{"compound": "ordered NbAs₀.₅P₀.₅", "space_group": "P1", "method": "GGA-PBEsol", "theoretical HOMO-LUMO gap [eV]": 0.000}
{"compound": "germanium(II) sulfide", "space_group": "R3m", "system": "with -3% equibiaxial strain applied parallel to (0001)", "method": "SCAN", "theoretical HOMO-LUMO gap [eV]": 0.000}
{"compound": "CdHgSe2", "space_group": "P3m1", "system": "Al substituting for Cd (site 2 of 2), 1 in 8", "method": "RPBE", "theoretical HOMO-LUMO gap [eV]": 0.000}
{"compound": "caesium tetrachloropalladate(II)", "space_group": "P4/mmm", "method": "PBE0@PBE", "theoretical HOMO-LUMO gap [eV]": 4.072}